Calculated properties

* (CH₃)₂NNH₂(ads) on Br-precovered Mo(110) with an Br areal density of 5.3 × 10^14 cm⁻², simulation cell of 1.12 nm² in the surface plane: rev-vdW-DF2 shortest N–Mo bond length between adsorbate and surface 2.25 Å, d_C–N of the adsorbed species 1.48 Å, r(N–N) within the adsorbate 1.48 Å